DFT results

Task: estimate the r2SCAN+rVV10 shifted to the HSE06 gap result for germanium(II) oxide (GeO) (space group Pmn2₁, No. 31).
Answer: refractive index along the a axis at 589 nm 2.75, index of refraction along b at a wavelength of 589 nm 2.46 and refractive index along the c axis at 589 nm 2.85
Measurements on GeO (amorphous) find a refractive index of 1.78.

Q: What does r²SCAN give for the lanthanum gallium oxide La₃GaO₆ (space group Cmc2₁, No. 36)?
A: The average La Bader charge is 2.14 e, the average Ga Bader charge is 1.84 e and the average O Bader charge is -1.38 e.

Q: What does r2SCAN+U give for SrNi(SeO₄)₂ (space group R-3, No. 148)?
A: The K0 is 61 GPa.

Task: estimate the r²SCAN result for AgPbRhF6 (space group P42nm).
Answer: minimum Rh–F interatomic distance 1.99 Å, minimum Ag–F interatomic distance 2.39 Å and minimum Pb–F interatomic distance 2.42 Å

Q: What does r2SCAN+rVV10 give for C10H17NO6 (space group P21)?
A: The electron effective mass me* at 14° to [101] is 34 mₑ and the conduction-band effective mass along b is 36 mₑ.

Task: estimate the HSE06 result for monoclinic barium carbonate (space group P2₁/m, No. 11).
Answer: calculated Eg^dir 6.41 eV and calculated SOC-corrected band gap 6.27 eV

Task: estimate the r2SCAN+rVV10 result for YMnInTe3 (space group Cmcm).
Answer: Vzz at the Y nucleus 2.39 ×10²¹ V/m², quadrupole asymmetry parameter for yttrium 0.14, Vzz at the Mn nucleus -1.85 ×10²¹ V/m², quadrupole asymmetry parameter for manganese 0.35, magnitude of CQ(Mn) 14.8 MHz and highest nuclear quadrupole resonance frequency of manganese 4.33 MHz

Task: estimate the r²SCAN result for B2 cadmium(II) oxide.
Answer: calculated Eg 0.00 eV
As measured, CdO (Fm-3m) has an optical gap of 2.1 eV (mostly optical gaps, may exceed electronic gap).

Task: estimate the r²SCAN result for 193Ir Mössbauer spectroscopy of manganese iridium gallium silicide Mn₄Ir₂GaSi (space group P-4m2, No. 115).
Answer: Ir Mössbauer isomer shift with respect to iridium metal 0.19 mm/s

Q: What does r²SCAN give for intermetallic CoNiGa₂ (space group Fm-3m, No. 225)?
A: The formation energy from the elements is -0.28 eV atom⁻¹.

Task: estimate the r²SCAN result for intermetallic NbV₂Sn (space group Ama2, No. 40).
Answer: niobium 4d density of states at the Fermi energy per eV per niobium atom 0.78, vanadium 3d density of states at the Fermi energy per eV per vanadium atom 0.91, tin 5s density of states at the Fermi energy per eV per tin atom 0.018 and tin 5p density of states at the Fermi energy per eV per tin atom 0.16

Q: What does r2SCAN+rVV10 give for Rb2Li4BiSb (space group Pmm2)?
A: The 5s orbital population per Sb atom (occupied states) is 1.7, the normalized first moment of the occupied Sb 5s projected density of states about the VBM is -8.24 eV, the 5p orbital population per Sb atom (occupied states) is 4.9 and the normalized first moment of the occupied Sb 5p projected density of states about the VBM is -1.34 eV.

Q: What does r²SCAN give for lanthanum tantalum oxynitride (LaTaON₂) (space group P2₁/c, No. 14)?
A: The 2p orbital population per O atom (occupied states) is 4.9, the normalized first moment of the occupied O 2p projected density of states about the VBM is -3.53 eV, the 2p orbital population per N atom (occupied states) is 4.1 and the normalized first moment of the occupied N 2p projected density of states about the VBM is -2.21 eV.

Task: estimate the r²SCAN result for YAg3Zn2 (space group P63/mmc).
Answer: K0 83 GPa

Q: What does r²SCAN give for intermetallic LaMgAuGa (space group F-43m, No. 216)?
A: The rigidity modulus is 18.7 GPa, the modulus of elasticity is 51.4 GPa, the Poisson's ratio (μ) is 0.38, the mass density is 7.84 g/cm^3, the bulk modulus B is 68.6 GPa and the universal anisotropy index A^U is 0.00.

Task: estimate the r²SCAN result for the strontium palladium indium nitride Sr₈Pd₃In₄N₅ (space group Immm, No. 71).
Answer: plasma frequency ωp 2.78 eV, Fermi-surface rms average of vF 3.87 ×10⁵ m/s, product of electrical resistivity ρ and carrier mean free path λ 34.5 ×10⁻¹⁶ Ω m², minimum plasma energy ħω_p 0.63 eV, plasma frequency along the direction where it is highest 4.68 eV and ρλ product along the best axis 13.5 ×10⁻¹⁶ Ω m²

Q: What does r2SCAN+U give for Cu₃Fe₄(PO₄)₆ (space group P-1, No. 2)?
A: The calculated Eg^dir is 1.03 eV.

Task: estimate the r2SCAN with spin–orbit coupling result for Ga2ZrF6 (space group C2/m).
Answer: valence-band spin splitting 0.00 meV, coefficient α of the SOC-induced valence-band spin splitting 0.00 eV Å, conduction-band spin splitting Δc 0.00 meV and linear spin-splitting coefficient of the conduction band 0.00 eV Å

Task: estimate the r2SCAN+rVV10 result for the rubidium platinum uranium selenide RbPtUSe₃ (space group Cmcm, No. 63).
Answer: average Rb Bader charge 0.81 e, average Pt Bader charge -0.37 e, average U Bader charge 1.90 e and average Se Bader charge -0.78 e

Task: estimate the r²SCAN result for intermetallic MgRu₅Al₆ (space group Immm, No. 71).
Answer: minimum Ru–Al interatomic distance 2.51 Å and minimum Mg–Al interatomic distance 2.75 Å

Task: estimate the r²SCAN result for the zirconium antimonide Zr₈Sb (space group I4/mmm, No. 139).
Answer: mean imaginary dielectric constant ε₂ due to interband transitions at wavelengths of 800 to 2500 nm 57

Task: estimate the r²SCAN result for intermetallic La₆Ag₅In (space group Cmmm, No. 65).
Answer: Vzz at the In nucleus -3.22 ×10²¹ V/m², quadrupole asymmetry parameter for indium 0.58, magnitude of CQ(In) 60.1 MHz and highest nuclear quadrupole resonance frequency of indium 9.74 MHz

Task: estimate the r²SCAN result for intermetallic ScNiCu₂ (space group I-4m2, No. 119).
Answer: density of electronic states at εF 0.40 per eV per atom

Task: estimate the r²SCAN result for Cd₂(SeO₄)(OH)₂ (space group C2/c, No. 15).
Answer: DOS effective mass md* of the conduction band 0.38 mₑ, conduction-band effective DOS at room temperature 5.8e+18 cm^-3, energy of the next conduction band above the lowest one 2.57 eV, hole effective mass 1.9 mₑ, density of states effective mass of holes 2.9 mₑ and effective valence band density of states (300 K) 1.2e+20 cm^-3